- 2H-SnS2 [P-3m1], sheet, 1 layer: revPBE+D3(BJ) average electron effective mass 0.38 mₑ
- In2AlGaS3Se [Pm]: PBEsol average electron effective mass 0.37 mₑ
- zinc-blende aluminum monophosphide [F-43m]: PBEsol average electron effective mass 0.32 mₑ
- ordered CdSe0.8Te0.2 [I-4m2]: PBE average electron effective mass 0.05 mₑ